First-principles data

magnesium gold nitride Mg3AuN (Pm-3m, #221), Cl substitutional on N, substituted fraction x = 1/8 by TASK (remark: doubtful) -> DOS within ~0.4 eV of E_F 0.283 states/eV per atom